At the HSE06 on r2SCAN geometries level, a Ga atom (bonded to 5 O; 3.68 Å from the defect) at an O vacancy holding two H (charge +2; as one H on metal and a hydroxyl; the missing O was bonded to 3 Ga; nearest metals Ga at 1.8 Å, Ga at 1.8 Å, Ga at 2.6 Å, Ga at 3.1 Å and Ga at 3.5 Å) in amorphous-phase Ga2O3 (remark: such values missed their lab check; a learned potential made the glass) shows a quadrupole coupling C_Q of ⁷¹Ga of -17.8 MHz.